Computed values

According to r²SCAN + transition-state theory, F interstitial defect in amorphous InGaZnO<sub>4</sub>, cooling rate = 270 K/ps (averaged over sites) (remark: a learned potential made the glass; not checked against measurements; a lower hop is often missed; one hop doesn't show how mobile it is) has a log10 of the F hopping rate in s⁻¹ over the lowest barrier, charge state -1, at 100 °C of 0.1, a log10 of the F hopping rate in s⁻¹ over the lowest barrier, charge state -1, at 250 °C of 3.8 and a log10 of the F hopping rate in s⁻¹ over the lowest barrier, charge state -1, at 400 °C of 5.8. At the DD-PBE0 + transition-state theory with r²SCAN prefactors level, interstitial H in amorphous In2O3 (in cells of 150 atoms) (averaged over sites) (remark: a learned potential made the glass; not checked against measurements; in r2SCAN it would probably ionise first at most sites; a larger cell would probably lower r2SCAN's barrier at most sites) shows a log₁₀ Γ (Γ in s⁻¹), minimum-barrier H hop between metal sites, charge -1, T = 100 °C of 2.3, a log₁₀ Γ (Γ in s⁻¹), minimum-barrier H hop between metal sites, charge -1, T = 250 °C of 5.4 and a log₁₀ Γ (Γ in s⁻¹), minimum-barrier H hop between metal sites, charge -1, T = 400 °C of 7.2. At the r²SCAN + transition-state theory level, oxygen vacancy in amorphous In–Ga–Zn–O (In:Ga:Zn = 1:1:2) (averaged over sites) (remark: a learned potential made the glass; not checked against measurements; leaves out hops that are too fast for the theory, which lowers the mean) shows a log10(rate/s⁻¹) at T = 400 °C, vacancy migration by the lowest-barrier single hop, charge +2 of 8.1. According to r²SCAN + transition-state theory, a single H trapped at an O vacancy in amorphous In–Si–O with an In:Si cation ratio of 14:1 (averaged over sites) (remark: a learned potential made the glass; not checked against measurements; in r2SCAN it would probably ionise first at some sites) has a log₁₀ Γ (Γ in s⁻¹), minimum-barrier H hop between metal sites, charge +1, T = 100 °C of -8.4, a log₁₀ Γ (Γ in s⁻¹), minimum-barrier H hop between metal sites, charge +1, T = 250 °C of -2.3 and a log₁₀ Γ (Γ in s⁻¹), minimum-barrier H hop between metal sites, charge +1, T = 400 °C of 1.1. At the r²SCAN + transition-state theory level, an O vacancy holding one H in amorphous In-Mg oxide (In:Mg = 5:1) (mean over sites) (remark: a learned potential made the glass; not checked against measurements) shows a log10(k/s⁻¹) for the lowest-barrier M–H → hydroxyl conversion at 100 °C, q = +1 of -0.6, a log10(k/s⁻¹) for the lowest-barrier M–H → hydroxyl conversion at 250 °C, q = +1 of 3.3 and a log10(k/s⁻¹) for the lowest-barrier M–H → hydroxyl conversion at 400 °C, q = +1 of 5.5. According to HSE06 (relaxed in HSE06) + transition-state theory with r²SCAN prefactors, amorphous indium gallium zinc oxide (In:Ga:Zn = 1:1:4 in atomic ratio) with interstitial fluorine (averaged over sites) (remark: a learned potential made the glass; not checked against measurements; a lower hop is often missed; one hop doesn't show how mobile it is) has a log10 of the F hopping rate in s⁻¹ over the lowest barrier, charge state -1, at 100 °C of 1.8, a log10 of the F hopping rate in s⁻¹ over the lowest barrier, charge state -1, at 250 °C of 4.9 and a log10 of the F hopping rate in s⁻¹ over the lowest barrier, charge state -1, at 400 °C of 6.6. According to HISS + transition-state theory with r²SCAN prefactors, (O<sub>2</sub>)_i in amorphous In–Ga–Zn–O (In:Ga:Zn = 4:1:1) (mean of void-adjacent sites) (remark: a learned potential made the glass; not checked against measurements; it may sooner change its charge at most sites; a lower hop is often missed; one hop doesn't show how mobile it is) has a common logarithm of the O<sub>2</sub> jump rate over the lowest barrier, per second, 100 °C, charge state 0 of -11.1, a common logarithm of the O<sub>2</sub> jump rate over the lowest barrier, per second, 250 °C, charge state 0 of -4.4 and a common logarithm of the O<sub>2</sub> jump rate over the lowest barrier, per second, 400 °C, charge state 0 of -0.8. At the HSE06 + transition-state theory with r²SCAN prefactors level, fluorine substituting for oxygen in amorphous indium gallium zinc oxide (In:Ga:Zn = 5:1:3) (averaged over sites) (remark: a learned potential made the glass; not checked against measurements; a lower hop is often missed; one hop doesn't show how mobile it is) shows a log10 of the F hopping rate in s⁻¹ over the lowest barrier, charge state +1, at 100 °C of -6.5, a log10 of the F hopping rate in s⁻¹ over the lowest barrier, charge state +1, at 250 °C of -0.9 and a log10 of the F hopping rate in s⁻¹ over the lowest barrier, charge state +1, at 400 °C of 2.2. According to DD-PBE0 + transition-state theory with r²SCAN prefactors, interstitial O in amorphous In-Ga-Zn oxide (In:Ga:Zn = 1:2:1) (mean over sites) (remark: a learned potential made the glass; not checked against measurements; it may sooner change its charge at most sites; a lower hop is often missed) has a log10 of the O-O bond-switching rate per second to another O pair over the lowest barrier, charge 0, T = 100 °C of -8.9, a log10 of the O-O bond-switching rate per second to another O pair over the lowest barrier, charge 0, T = 250 °C of -2.6 and a log10 of the O-O bond-switching rate per second to another O pair over the lowest barrier, charge 0, T = 400 °C of 0.9. At the HSE06 + transition-state theory with r²SCAN prefactors level, two H trapped at one O vacancy in amorphous In–Ga–Zn–O with an In:Ga:Zn cation ratio of 3:1:2 (averaged over sites) (remark: a learned potential made the glass; not checked against measurements; a larger cell would probably lower r2SCAN's barrier at most sites) shows a log₁₀(k/s⁻¹), 2 M–H → H<sub>2</sub> via the lowest barrier, charge state 0, 100 °C of -1.9, a log₁₀(k/s⁻¹), 2 M–H → H<sub>2</sub> via the lowest barrier, charge state 0, 250 °C of 2.2 and a log₁₀(k/s⁻¹), 2 M–H → H<sub>2</sub> via the lowest barrier, charge state 0, 400 °C of 4.6. At the HSE06 + transition-state theory with r²SCAN prefactors level, O interstitial in amorphous In-Zn-O (In:Zn = 1:3) (averaged over sites) (remark: a learned potential made the glass; not checked against measurements; it may sooner change its charge at some sites; a lower hop is often missed) shows a log10 k<sub>hop</sub> for the excess oxide ion by its lowest-barrier hop, k in s⁻¹, q = -2, 100 °C of 3.5, a log10 k<sub>hop</sub> for the excess oxide ion by its lowest-barrier hop, k in s⁻¹, q = -2, 250 °C of 6.2 and a log10 k<sub>hop</sub> for the excess oxide ion by its lowest-barrier hop, k in s⁻¹, q = -2, 400 °C of 7.7. According to HISS + transition-state theory with r²SCAN prefactors, amorphous indium gallium zinc oxide (In:Ga:Zn = 1:3:6 in atomic ratio) with interstitial oxygen (averaged over sites) (remark: a learned potential made the glass; not checked against measurements; it may sooner change its charge at some sites; a lower hop is often missed) has a log10 k<sub>hop</sub> for the excess oxide ion by its lowest-barrier hop, k in s⁻¹, q = -2, 100 °C of 1.4, a log10 k<sub>hop</sub> for the excess oxide ion by its lowest-barrier hop, k in s⁻¹, q = -2, 250 °C of 4.7 and a log10 k<sub>hop</sub> for the excess oxide ion by its lowest-barrier hop, k in s⁻¹, q = -2, 400 °C of 6.5. According to DD-PBE0 + transition-state theory with r²SCAN prefactors, amorphous indium gallium zinc oxide (In:Ga:Zn = 2:1:3 in atomic ratio) with interstitial hydrogen (averaged over sites) (remark: a learned potential made the glass; not checked against measurements; leaves out hops that are too fast for the theory, which lowers the mean) has a log10 proton-transfer rate constant (s⁻¹) at 250 °C, O–H···O → O···H–O, lowest-barrier hop, q = +1 of 8.2 and a log10 proton-transfer rate constant (s⁻¹) at 400 °C, O–H···O → O···H–O, lowest-barrier hop, q = +1 of 9.3. According to DD-PBE0 + transition-state theory with r²SCAN prefactors, an O vacancy holding two H in amorphous In-Ga oxide (In:Ga = 1:5) (averaged over sites) (remark: a learned potential made the glass; not checked against measurements) has a log10 k, k in s⁻¹, for the lowest-barrier conversion of two H on metals into one H on metal and one hydroxyl, charge state 0, 100 °C of -1.7, a log10 k, k in s⁻¹, for the lowest-barrier conversion of two H on metals into one H on metal and one hydroxyl, charge state 0, 250 °C of 2.5 and a log10 k, k in s⁻¹, for the lowest-barrier conversion of two H on metals into one H on metal and one hydroxyl, charge state 0, 400 °C of 4.9.